Task: estimate the r2SCAN with HSE06 band edges result for the Pd_i defect in hexagonal La2O3 (space group P-3m1) (remark: a lower state may be missing; less sure for a partly filled d or f shell; r2SCAN misplaces the host's 4f levels; a charge may not be stable; the host's gap may be too narrow).
Answer: (+3/+2) defect level above the top of the valence band 1.20 eV and (+3/+2) defect level below the bottom of the conduction band 4.08 eV

Q: What does r2SCAN+rVV10 give for an adatom of Sn on free-standing puckered monolayer SnSe (remark: such values missed their lab check)?
A: The (0/-1) defect level above the top of the valence band is 1.18 eV, the (0/-1) defect level below the bottom of the conduction band is 0.21 eV and the (0/-1) charge transition level relative to the vacuum level is -3.48 eV.

Task: estimate the HSE06 result for a substitutional vanadium impurity at the titanium site in rutile TiO2 (space group P4_2/mnm) (remark: a charge may not be stable; less sure for a partly filled d or f shell; the host's gap is unsure; this method missed its lab check).
Answer: (+1/0) defect level above the top of the valence band 1.67 eV, (+1/0) defect level below the bottom of the conduction band 1.74 eV, (0/-1) defect level above the top of the valence band 2.22 eV, (0/-1) defect level below the bottom of the conduction band 1.19 eV, (-1/-3) defect level above the top of the valence band 2.88 eV and (-1/-3) defect level below the bottom of the conduction band 0.53 eV

Q: What does HSE06 + a hydrogenic model with r2SCAN's band mass give for the K_i defect in Si (remark: a lower state may be missing; this method missed its lab check)?
A: The (+1/0) defect level above the top of the valence band is 1.11 eV and the (+1/0) defect level below the bottom of the conduction band is 0.03 eV.
As measured, Si (Fd-3m) has a defect level below the conduction band of 0.04 eV (for K, donor, interstitial, ion-implanted, annealed 720 C) and a defect level below the conduction band of 0.073 eV (for K, donor, interstitial, ion-implanted, annealed 620 C).